Simulation summary

r²SCAN+rVV10 predicts that a surface Si atom (bonded to 3 N, and to C of the adsorbate; 0.5 Å above the adsorbate-free surface's top heavy atom; one of 2 alike) beside reacted GaMe3 (split into CH3Ga (on N) and 2 × CH3 (on Si)) on bare (101̄0) β-Si₃N₄ (θ = 0.76 nm⁻²) (remark: other products may be lower) has a shortest Si–N bond of 1.72 Å, a longest Si–N bond of 1.77 Å and a Si–C bond length to the adsorbate of 1.84 Å.